Calculated properties

S₆SnTaV (P3̄1m) by TM (remark: not the ground state) → DOS within ~0.4 eV of E_F 0.453 states/eV per atom, electron spin polarization in an energy window around E_F 54.37 %, largest single-site spin moment (m_max) 1.182 μ_B
Ni3Co (P63/mmc), -2.4% biaxial strain in the (0001) plane by DFT-PBEsol → lattice parameter along the a axis 4.780 Å, c-axis lattice parameter 4.067 Å, density ρ 9.699 g/cc, mean nearest-neighbour distance 2.384 Å, shortest center-to-vertex distance in the Ni coordination polyhedron 2.383 Å, longest Ni–neighbour distance in the first coordination sphere 2.460 Å